Computed values

transition-state theory on r2SCAN+rVV10 gives tris(cyclopentadienyl)lanthanum adsorbed on a full inhibitor layer of aniline (bound by aniline + OH* → C6H6N* + H2O; 4.2 per nm²) on amorphous HfO2 with 6.7 OH/nm² (at a gas pressure of 10 Pa, in a 1.19 nm² simulation cell) (remark: not checked against measurements; one patch of a glass that a learned potential made; with estimated vibrations) a log10 of the equilibrium fractional coverage by the intact molecule, ignoring reactions (250 °C) of -5.4. optB88-vdW//r2SCAN+rVV10 predicts that (tert-butylimido)tris(dimethylamido)tantalum adsorbed on a full inhibitor layer of (dimethylamino)trimethylsilane (bound by SiMe3(NMe2) + H* → SiC3H9* + C2H7N; 2.8 per nm²), less one molecule per cell, on amorphous SiO2 with 4.1 OH/nm² (supercell area of 1.45 nm²) (remark: not checked against measurements; one patch of a glass that a learned potential made; the slab has a lower form) has a molecular adsorption energy (negative if bound) of -1.07 eV. transition-state theory on r2SCAN+rVV10 predicts that MoCl5 adsorbed on a full inhibitor layer of imidazole (bound by imidazole → C3H3N2* + ½ H2; 3.9 per nm²), less one molecule per cell, on clean (100) surface of TiN (at a gas pressure of 10 Pa, in a 1.78 nm² simulation cell) (remark: not checked against measurements; the inhibitors move aside, over an unknown barrier; with estimated vibrations) has a log10 of the equilibrium fractional coverage by the intact molecule, ignoring reactions (400 °C) of 0.0. transition-state theory on r2SCAN+rVV10 predicts that the reaction Ru(EtCp)2 → Ru(EtCp)* + EtCp* (Ru(EtCp)2 = bis(ethylcyclopentadienyl)ruthenium) on W(110) with a (2×1) overlayer of 0.5 ML O in threefold hollow sites (at a gas pressure of 10 Pa, in a 1.13 nm² simulation cell) (remark: this method missed its lab check on sticking probabilities; the saddle covers only part of the step; with estimated vibrations) has a log10 of the prefactor of the reaction from the adsorbed state in s⁻¹ (250 °C) of 12.4 and a log10 of the rate constant of the reaction from the adsorbed state in s⁻¹ (250 °C) of 0.7. r2SCAN+rVV10 gives bis(ethylcyclopentadienyl)ruthenium adsorbed on a full inhibitor layer of imidazole (bound by imidazole → C3H3N2* + ½ H2; 4.4 per nm²) on clean Ru(0001) (supercell area of 1.57 nm²) (remark: not checked against measurements) a molecular adsorption energy (negative if bound) of -0.65 eV. transition-state theory on r2SCAN+rVV10 gives the reaction TiI4 → TiI3* + I* on clean Cu(111) (at a gas pressure of 10 Pa, in a 0.88 nm² simulation cell) (remark: this method missed its lab check on sticking probabilities) a Arrhenius activation energy of the reaction from the adsorbed state (250 °C) of 0.19 eV, a log10 of the prefactor of the reaction from the adsorbed state in s⁻¹ (250 °C) of 12.4, a log10 of the rate constant of the reaction from the adsorbed state in s⁻¹ (250 °C) of 10.6, a log10 of the reverse rate constant in s⁻¹ (250 °C) of 11.9 and a log10 of the forward rate per site in s⁻¹, ignoring the reverse reaction (250 °C) of 4.0. r2SCAN+rVV10 gives Mo(CO)6 adsorbed on a full inhibitor layer of 1,2,4-triazole (bound by triazole → C2H3N3*; 2.6 per nm²), less one molecule per cell, on clean Mo(110) (supercell area of 1.54 nm²) (remark: the adsorbed molecule has taken so much charge that it has all but reacted) a shortest distance from the molecule's C to the surface's Mo of 2.04 Å, a height of the precursor's Mo above the undisturbed layer's top heavy atom of 0.4 Å and a net Bader charge of the adsorbed molecule of -3.37 e.